{"formula": "Mn3Sn", "sg": "P63/mmc", "case": "(0001) surface, 8.5 Å film", "xc": "SevenNet-l3i5 (machine-learned potential)", "surface formation energy [J m-2]": 1.25}
{"formula": "O₉Sr₃Ti₂Zr", "sg": "Cmmm, orthorhombic", "xc": "RPBE", "electron effective mass m* [mₑ]": 0.66}
{"formula": "BPd₃(001)", "sg": "Pnma, orthorhombic", "case": "7.2 Å thick film", "xc": "r2SCAN+rVV10", "E_vac − E_F [eV]": 4.95}
{"formula": "GeBi2Te4", "sg": "R-3m", "xc": "HSE03", "theoretical electronic band gap [eV]": 0.75, "experiment": "band gap 0.18 eV"}
{"formula": "ordered CdS₀.₂Se₀.₈(100)", "sg": "Imm2, orthorhombic", "case": "8.7 Å thick film", "xc": "PBE+D3(BJ)", "ionisation energy [eV]": 5.69}
{"formula": "WMoSi4", "sg": "Cmmm", "xc": "r2SCAN", "electronic DOS in a window of about ±0.2 eV centered on the Fermi energy [states/eV per atom]": 0.069}
{"formula": "beta-silicon carbide(110)", "case": "hydrogen-terminated film, 7.8 Å thick", "xc": "MS2", "theoretical electronic band gap [eV]": 2.41, "experiment": "bulk SiC (3C, F-43m): band gap 2.2 eV (bulk)"}
{"formula": "AuPdSn₈", "sg": "C222, orthorhombic", "xc": "PBEsol", "electronic DOS in a window of about ±0.2 eV centered on the Fermi energy [states/eV per atom]": 0.412}
{"formula": "hexagonal La2O3", "sg": "P-3m1", "case": "(0001) surface, 12.1 Å film", "xc": "PBE+D3", "CBM depth below vacuum [eV]": 1.42, "experiment": "La2O3 (P-3m1): electron affinity 1.9 eV"}
{"formula": "α-cristobalite silica(001)", "case": "8.8 Å thick film", "xc": "r2SCAN", "CBM depth below vacuum [eV]": 4.19, "experiment": "SiO2 (amorphous): electron affinity 0.9 eV (298 K)"}
{"formula": "PbSi₃", "sg": "R3m, rhombohedral", "case": "As_Si (next to 3 Pb and 1 Si), doped with 4.76% arsenic", "xc": "PBEsol", "remark": "doubtful", "electronic DOS in a window of about ±0.4 eV centered on the Fermi energy [states/eV per atom]": 0.199}
{"formula": "PtS₂ (platinum disulfide)", "sg": "P3̄m1, trigonal", "case": "two-dimensional crystal, 3-layer", "xc": "LDA", "CBM depth below vacuum [eV]": 5.04}
{"formula": "Co₂FeNi₃", "sg": "C2/m, monoclinic", "xc": "LDA", "net magnetic moment μ [μB per atom]": 1.24}
{"formula": "MnZnCl4", "sg": "C2/m", "xc": "vdW-DF", "directionally averaged hole effective mass (harmonic mean) [mₑ]": 1.613, "highest spin moment of any atom [Bohr magnetons]": 4.529}
{"formula": "BaO₃Ta", "sg": "Pm3̄m, cubic", "case": "Lu_Ba, site fraction 1/8", "xc": "PBEsol", "remark": "doubtful: it includes the strain energy of another functional's geometry", "substitutional energy [eV]": 2.93}
{"formula": "t-hafnium oxide(100)", "case": "10.8 Å thick film", "xc": "PBE", "ionisation energy [eV]": 5.76}